First-principles data

| crystal | space group | system | functional | remark | result |
|---|---|---|---|---|---|
| hafnium zirconate | Pc | aluminum–hydrogen complex (Al_Zr–Hᵢ), net spin 1 μB at charge -1 and 0 μB at charge -2, in a metastable form at charge -2 | HSE | one charge is never the lowest (negative U); from an extrapolated curve; such barriers missed their lab check, and real ones can be far lower | Marcus barrier height for electron trapping at the defect with charge -1 0.16 eV |
| Pca2_1 HfO₂ (111) slab in vacuum (5 cation layers) | - | polar axis c, with 1 × (O²⁻ added on the positive face and O²⁻ taken off on the negative face) per 45 Å² cell | LDA on r2SCAN+rVV10 geometries | not checked against measurements; includes the effect of the field from its faces' net charge | energy change relative to the bare film per pair of surface charges added (negative = favorable) -0.141 eV |
| ZrB2 | P6/mmm | K migration by the vacancy mechanism, on Zr's site, paired with a vacancy of Zr | r²SCAN | not checked against measurements; activation energies built on it missed their lab check | barrier to migration parallel to the (001) plane 4.96 eV; upper limit on the migration energy for diffusion in all three dimensions 8.14 eV; highest saddle-point energy for solute jumps, relative to the most stable solute–vacancy pair 1.72 eV |
| adlayer of RuCp on Al/Ru-terminated RuAl(110) | - | 1.77 nm² cell | RPBE//rev-vdW-DF2 | not checked against measurements | mean energy of formation per adsorbate from Ru(s), CH₄(g) and H₂(g) at 0.6 per nm² 6.04 eV; mean energy of formation per adsorbate from Ru(s), CH₄(g) and H₂(g) at 1.1 per nm² 6.08 eV; mean energy of formation per adsorbate from Ru(s), CH₄(g) and H₂(g) at 1.7 per nm² 6.15 eV; mean energy of formation per adsorbate from Ru(s), CH₄(g) and H₂(g) at 2.3 per nm² 6.22 eV; mean energy of formation per adsorbate from Ru(s), CH₄(g) and H₂(g) at 2.8 per nm² 6.42 eV; mean energy of formation per adsorbate from Ru(s), CH₄(g) and H₂(g) at 3.4 per nm² 6.59 eV |
| 4H-SiC | P63mc | Ni on Si's site, 4H polytype, hexagonal (h) Si site, charge -2, 2 unpaired electrons | HSE | from a small supercell, whose images affect the defect strongly | Ni self-force constant along the softest principal axis 12.6 eV/Å²; Ni self-force constant in the principal direction of intermediate stiffness 14.2 eV/Å²; largest eigenvalue of the on-site force-constant matrix of Ni 14.2 eV/Å² |
| Ag atom occupying an Ti site in amorphous TiB₂ | - | mean over sites | PBEsol on r2SCAN geometries | not checked against measurements; a learned potential made the glass | energy of substitution with Ag and Ti chemical potentials taken from the bulk elements 3.35 eV |
| amorphous GaZnO_x (Ga/Zn = 1/2) | - | Ga atom (bonded to 4 O at 1.84 to 1.88 Å), defect-free, quenched sample 4 | LAK on r2SCAN geometries | such values missed their lab check; a learned potential made the glass | ⁷¹Ga quadrupole coupling C_Q (eQV_zz/h) -17.8 MHz |
| CaTiO₃–CaZrO₃ perovskite superlattice with (111) orientation | - | 2 and 2 cation planes in turn, stress-free, space group Pc, pseudocubic axes a ≤ b ≤ c, single domain at 0 K and fixed strain | GGA-PBEsol | the same calculation in r2SCAN+rVV10 missed its lab check; r2SCAN+rVV10 overestimates undoped CaTiO3's permittivity | smallest eigenvalue of the static dielectric tensor 75.3; principal static dielectric constant ε_2 (ε_1 ≤ ε_2 ≤ ε_3) 95.8; static dielectric constant κ along the highest-permittivity principal axis 113 |
| isolated Ni adatom on Ru(0001) under 3% biaxial tensile strain | - | - | r2SCAN+rVV10 | - | closest Ru separation at the energetically most favourable adsorption site 2.35 Å; z_ad − z_top(clean) at the lowest-energy site 1.58 Å; Bader charge at the most stable site -0.01 e; Hirshfeld spin moment (absolute value) of the adsorbed atom at its global-minimum adsorption site 0.49 μ_B |
| wurtzite GaN | P63mc | P on N's site next to a vacancy of N, net spin 0 μB at charge +3 and 1 μB at charge +2 | HSE06 + one-dimensional multiphonon theory | one charge is never the lowest (negative U); from an extrapolated curve; other routes probably dominate; such values missed their lab check badly, and real capture can be far faster | σ_n (direct multiphonon, 300 K, q = +3) 5.1e-22 cm²; σ_n (direct multiphonon, 150 K, q = +3) 7.9e-24 cm²; σ_n (direct multiphonon, 450 K, q = +3) 1.7e-20 cm²; C_n (300 K, direct multiphonon capture, defect charge q = +3 before capture) 1.3e-14 cm³/s; local Arrhenius activation energy of the electron-capture cross-section σ_n at about 300 K, trap charge +3 before capture 0.21 eV |
| IGZO | R3m | manganese incorporated on the gallium sublattice (Mn_Ga), ordered model, neutral, 4 unpaired electrons, 1e20 defects/cm³, averaged over directions | PBEsol (partly with r2SCAN force constants) + T-matrix and Boltzmann transport | the same calculation in r2SCAN missed its lab check; leaves out scattering by the defect's spin or reorientation; the real, disordered material conducts heat much less well | lattice thermal conductivity κ_L at 300 K for a boundary mean free path of 20 nm 5.31 W/(m K); lattice thermal conductivity κ_L at 300 K for a boundary mean free path of 100 nm 9.43 W/(m K); lattice thermal conductivity κ_L at 300 K for a boundary mean free path of 1000 nm 15.8 W/(m K) |
| wurtzite GaN co-doped with Ca (4.17% of cation sites) and Ge (4.17% of cation sites) | - | stress-free, one quasi-random Ga44Ca2Ge2N48 cell | r2SCAN+rVV10 | not checked against measurements | piezoelectrically stiffened longitudinal sound velocity along the c axis 7.96 km s⁻¹ |
| a-ZrO₂/a-SiO₂ stack | - | O atom (bonded to 1 H at 0.96 Å, 1 Si at 1.67 Å and 1 Zr at 2.28 Å; bonded to the added H; 1.6 Å into the amorphous SiO2 from the interface) at interstitial H (charge +1; 2.0 Å into the amorphous SiO2 from the interface) in a stack | PBEsol ΔSCF on HSE06 geometries | atoms' shifts narrowly missed their lab check; one small model of the interface; includes this model's interface dipole | core-hole relaxation contribution to the O 1s chemical shift vs. the defect-free a-ZrO₂ interior average 1.75 eV |
| rearranged a-Si₃N₄ slab with NH₂ and NH species | - | one impact of a neutral 25 eV Ne atom, incident along the normal, on a line that passes 1.12 Å from N 4.2 Å below the top and 0.41 Å from Si 5.2 Å below the top, slab at 0 K, at the moment of the greatest force on the projectile | r2SCAN+rVV10 on r2SCAN geometries | not checked against measurements; one trajectory, not a mean; a learned potential made the glass | potential energy V (zero for the slab at rest with the projectile far away) 9.85 eV |
| cubic yttrium(III) oxide | Ia3̄ | nitrogen–nitrogen complex (N_O–N_O), charge -1, spin 1/2, about C2 symmetry, nucleus: Y with 5 O at 2.25 to 2.35 Å and 1 N at 2.35 Å, 2.35 Å from the atom with the most spin, mean of 2 alike | HSE | this charge is never the stable one | Voronoi spin population of the atom 0.027 electrons; s-projected spin magnetization within the atom's PAW sphere 0.005 electrons; l = 1 component of the spin population in the atom's PAW sphere 0.026 electrons; d-projected spin magnetization within the atom's PAW sphere 0.025 electrons; atomic f spin population ρ_f (PAW sphere) 0.006 electrons |
| 2H-MoTe₂ (space group P63/mmc) with Ta replacing 2% of the Mo atoms (2.6×10²⁰ cm⁻³) | - | bulk layered crystal, periodic array of neutral dopants, at the undoped r2SCAN+rVV10 lattice, no spin-orbit coupling | LAK on r2SCAN+rVV10 geometries | the same calculation in HSE06 missed its lab check | optical m* (undoped host, RBA, same hole density p) 1.13 m0; unscreened free-carrier plasma energy from rigid emptying of the undoped host's valence bands to the same hole concentration 0.562 eV |
| Sr/Nb co-doped orthorhombic Pbcn HfO₂ with 6.25% Sr and 12.5% Nb on the cation sites | - | stress-free, one quasi-random Hf26Nb4Sr2O64 cell | HSE06 on r2SCAN+rVV10 geometries | not checked against measurements | calculated band gap (counting any defect levels) 4.63 eV |
| the reaction H2O* → OH* + H* on Rh(111) precovered with 2.5 Me-amd per nm² | - | 1.57 nm² cell, Me-amd: N,N'-dimethylacetamidinate | RPBE//rev-vdW-DF2 | not checked against measurements | reaction energy relative to isolated adsorbed species, without coadsorbate interactions 0.36 eV |
| amorphous oxide with a metal composition of In:Ga:Zn = 2:1:3 | - | In atom (bonded to 6 O; 3.30 Å from the defect) at interstitial H (charge -1; as H on metal; nearest metals Ga at 1.6 Å, In at 1.9 Å, Zn at 2.7 Å, Zn at 3.0 Å and Ga at 3.2 Å) | LAK on r2SCAN geometries | such values missed their lab check, which had only other elements; a learned potential made the glass; usually not the lowest form at this charge | ¹¹⁵In quadrupolar coupling constant C_Q 225 MHz |
| one tin atom incorporated on the titanium sublattice of TiSi at 0.4 Å below the Si/Ti-terminated (210) face | - | axes b < c < a, Sn relaxes off the site | r2SCAN+rVV10 on rescaled rev-vdW-DF2 geometries | the same calculation in rev-vdW-DF2 missed its lab check on pure metals | substitution energy referenced to solid α-Sn and solid Ti 2.12 eV; energy of the impurity at this site relative to the same kind of site 5.1 Å deep (negative means more stable here) -2.77 eV |
| polar Pca2₁ phase of Hf₀.₅Zr₀.₅O₂ with 12.5 cat.% Sc and compensating vacancies on 3.12% of O sites | - | (111) film at 0% biaxial strain, one quasi-random Hf14Zr14Sc4O62 cell, uniform polarization reversal with oxygen crossing the cation planes, through Pbcm | r2SCAN+rVV10 | - | average displacement of the anions with respect to the cations 0.781 Å; path-averaged effective charge of an anion -2.02 e |
| amorphous oxide with a metal composition of In:Ga:Zn = 5:1:3 | - | O atom (bonded to 1 Ga and 2 Zn; 2.87 Å from the defect) at interstitial H (charge -1; as a hydroxyl; nearest metals Zn at 2.5 Å, Zn at 2.8 Å, In at 2.8 Å, In at 2.8 Å and Zn at 2.8 Å) | HSE06 on r2SCAN geometries | such values missed their lab check; a learned potential made the glass; it may ionize in a larger cell; metals trap two of the electrons, and in HSE06 such forms are almost never as stable as charge +1; includes a lasting rearrangement of the glass | ¹⁷O NMR quadrupolar coupling parameter C_Q 4.84 MHz |
| gaseous CuCl(C2Me2) | - | name: (2-butyne)chlorocopper | G0W0@ωB97X-D3(BJ)//ωB97X-D3(BJ) | not checked against measurements | IE of occupied level 13, numbered from the top with degenerate levels merged 16.2 eV; IE of occupied level 14, numbered from the top with degenerate levels merged 17.4 eV; IE of occupied level 15, numbered from the top with degenerate levels merged 22.7 eV; IE of occupied level 16, numbered from the top with degenerate levels merged 23.3 eV; IE of occupied level 17, numbered from the top with degenerate levels merged 25.0 eV; IE of occupied level 18, numbered from the top with degenerate levels merged 26.5 eV |
| cobalt monosilicide | P2₁3 | randomly placed interstitial O atoms, 3.1 per 100 lattice sites, begun with parallel moments, atoms at rest, averaged over directions | LDA + Kubo-Greenwood on PBEsol geometries | not checked against measurements; unreliable and perhaps mostly an artifact, as the method gives even the perfect crystal a sizable resistivity; the host has few or slow carriers, so it may be off severalfold | residual resistivity ρ_↑ of the spin channel parallel to the initial magnetic moments 1000 micro-ohm cm; residual electrical resistivity of the down-spin subband alone (initial moments taken as spin up) 1000 micro-ohm cm |